Simulation summary

1. an O vacancy with added NH near the interface of amorphous SiO2 on β-Ga2O3(-201), 1.0 Å into the β-Ga2O3 from interface 1: HISS (remark: one site in one model; a metastable level in HSE06; the passivant doesn't stay bonded at the defect; includes a wider rearrangement of the stack; an unsure charge correction; the same calculation in HSE06 missed its lab check) E(+6/+5) − E_V(β-Ga2O3) 2.23 eV, E(+5/+4) − E_V(β-Ga2O3) 4.42 eV
2. an O vacancy near the interface of amorphous Al2O3 on β-Ga2O3(-201), 0.7 Å into the amorphous Al2O3 from interface 2: HSE06 hybrid DFT (remark: one site in one model; a lower structure may be missing; this method missed its lab check) E(+2/0) − E_V(β-Ga2O3) 3.77 eV